{"formula": "InGa3P2As2", "sg": "No. 115", "case": "N replacing P, 1 out of 8", "xc": "r2SCAN+SOC", "substitutional energy [eV]": 1.5}
{"formula": "Mo3VS6Se2", "sg": "P-6m2", "case": "Cl substituting for S (site 2 of 3), 1 in 18", "xc": "optPBE-vdW", "remark": "doubtful: it includes the strain energy of another functional's geometry", "substitutional energy [eV]": 1.1}
{"formula": "Sn3GeSi6", "sg": "R3m", "case": "Al substituting for Sn (site 2 of 3), 1 in 12", "xc": "DFT-r2SCAN", "substitutional energy [eV]": -0.1}
{"formula": "Ba-Pt-Ni compound Ba6PtNi", "sg": "No. 163", "case": "Pd replacing Pt, 1 out of 4", "xc": "r2SCAN+rVV10", "substitutional energy [eV]": 0.8}
{"formula": "zirconium ruthenium carbide (ZrRu3C)", "sg": "No. 221", "case": "Y replacing Zr, 1 out of 8", "xc": "PET-OMat-S (machine-learned potential)", "substitutional energy [eV]": 0.3}
{"formula": "Lu3TaO7", "sg": "C2221", "case": "Pb substituting for Lu (7-fold site), 1 in 12", "xc": "DFT-PBEsol", "substitutional energy [eV]": 7.3}
{"formula": "tantalum metal", "sg": "No. 229", "case": "substitutional Sc impurity, 1 out of 32", "xc": "DFT-r2SCAN", "substitutional energy [eV]": 0.9}
{"formula": "Rb3FeO3", "sg": "C2/m", "case": "Cd substituting for Fe, 1 in 4", "xc": "vdW-DF-cx", "remark": "doubtful: it includes the strain energy of another functional's geometry", "substitutional energy [eV]": 1.5}
{"formula": "tantalum molybdenum selenide (TaMo4Se10)", "sg": "No. 1", "case": "vanadium replacing Mo (site 3 of 4), 1 out of 8", "xc": "r2SCAN+D3(BJ)", "remark": "doubtful: it includes the strain energy of another functional's geometry", "substitutional energy [eV]": -0.2}
{"formula": "Ga2Te5", "sg": "I4/m", "case": "Ni substituting for Ga, 1 in 8", "xc": "r2SCAN+rVV10", "remark": "doubtful: it includes the strain energy of another functional's geometry", "substitutional energy [eV]": 1.8}
{"formula": "barium strontium niobium oxide (Ba3SrNb2O9)", "sg": "No. 164", "case": "Sn replacing Nb, 1 out of 4", "xc": "DFT (LDA)", "remark": "doubtful: it includes the strain energy of another functional's geometry", "substitutional energy [eV]": 6.6}
{"formula": "MgCu2SnTe4", "sg": "I-42m", "case": "Ga substituting for Sn, 1 in 4", "xc": "DFT-HSE06", "substitutional energy [eV]": 0.0}
{"formula": "strontium nickel copper antimonide (Sr2NiCuSb2)", "sg": "No. 187", "case": "Fe replacing Ni, 1 out of 4", "xc": "vdW-DF2", "remark": "doubtful: it includes the strain energy of another functional's geometry", "substitutional energy [eV]": 0.7}
{"formula": "La-Ga compound LaGa3", "sg": "No. 194", "case": "Pb replacing Ga, 1 out of 18", "xc": "r2SCAN+SOC", "substitutional energy [eV]": 0.7}
{"formula": "barium lanthanum ruthenium oxide (Ba4LaRu3O12)", "sg": "No. 12", "case": "Mn replacing Ru (site 1 of 2), 1 out of 6", "xc": "DFT-PBEsol", "substitutional energy [eV]": -2.1}
{"formula": "Hf-Ru-Ga compound HfRuGa5", "sg": "No. 123", "case": "Sc replacing Hf, 1 out of 4", "xc": "r2SCAN+SOC", "substitutional energy [eV]": -0.8}
{"formula": "MoSSe", "sg": "P3m1", "case": "I substituting for Se (site 3 of 3), 1 in 12", "xc": "rev-vdW-DF2", "substitutional energy [eV]": 1.5}
{"formula": "Ruddlesden–Popper Sr3Ti2O7", "sg": "I4/mmm", "case": "Si substituting for Ti, 1 in 8", "xc": "r2SCAN+D3(BJ)-ATM", "substitutional energy [eV]": 1.9}
{"formula": "Ca-Ni-Al compound CaNi3Al2", "sg": "No. 191", "case": "Ba replacing Ca, 1 out of 6", "xc": "PET-MAD-S 1.6 (machine-learned potential)", "substitutional energy [eV]": 1.2}
{"formula": "CrB4", "sg": "Immm", "case": "P substituting for B, 1 in 24", "xc": "DFT (LDA)", "remark": "doubtful: it includes the strain energy of another functional's geometry", "substitutional energy [eV]": 1.5}
{"formula": "Mg-Sn compound MgSn2", "sg": "No. 155", "case": "In replacing Mg, 1 out of 8", "xc": "DFT-HSE06", "remark": "doubtful: it includes the strain energy of another functional's geometry", "substitutional energy [eV]": 0.2}
{"formula": "CuInSiTe4", "sg": "I-4", "case": "Zn substituting for Cu, 1 in 5", "xc": "r2SCAN+D4", "remark": "doubtful", "substitutional energy [eV]": 0.3}
{"formula": "Mo-Ni-Cu-Al compound Mo4NiCuAl10", "sg": "No. 47", "case": "Zn replacing Al (next to 6 Al, 2 Cu and 4 Mo), 1 out of 20", "xc": "DFT-HSE06", "substitutional energy [eV]": -0.2}
{"formula": "Cs-Rb-Hg-Sn compound Cs3RbHg2Sn2", "sg": "No. 6", "case": "K replacing Rb, 1 out of 4", "xc": "vdW-DF-C09", "remark": "doubtful: it includes the strain energy of another functional's geometry", "substitutional energy [eV]": 0.0}
{"formula": "Pb5CdSe3Te3", "sg": "No. 156", "case": "Sb replacing Te (site 3 of 3), 1 out of 12", "xc": "r2SCAN+SOC", "remark": "doubtful: it includes the strain energy of another functional's geometry", "substitutional energy [eV]": 1.3}
{"formula": "CaCuBi", "sg": "P63mc", "case": "Sn substituting for Bi, 1 in 8", "xc": "DFT-PBEsol", "substitutional energy [eV]": -0.1}
{"formula": "calcium nickel aluminum silicide (Ca2Ni4AlSi3)", "sg": "No. 21", "case": "Sb replacing Si (4-fold site), 1 out of 9", "xc": "DFT-PBEsol", "substitutional energy [eV]": 0.3}
{"formula": "zirconium tritelluride", "sg": "No. 11", "case": "Br replacing Te (site 3 of 3), 1 out of 24", "xc": "rVV10", "substitutional energy [eV]": -1.1}
{"formula": "ditellurium bromide", "sg": "No. 62", "case": "I replacing Br (site 2 of 2), 1 out of 16", "xc": "HSE06+D3(BJ)", "substitutional energy [eV]": 0.2}
{"formula": "La5As4Sb", "sg": "No. 71", "case": "Ge replacing As (site 1 of 2), 1 out of 12", "xc": "DFT-HSE06", "remark": "doubtful: it includes the strain energy of another functional's geometry", "substitutional energy [eV]": 2.5}
{"formula": "SrNiSn3", "sg": "I4mm", "case": "Ca substituting for Sr, 1 in 5", "xc": "DFT-r2SCAN", "substitutional energy [eV]": 0.4}
{"formula": "Ti-Al compound TiAl2", "sg": "No. 194", "case": "vanadium replacing Ti, 1 out of 12", "xc": "r2SCAN+rVV10", "substitutional energy [eV]": 1.0}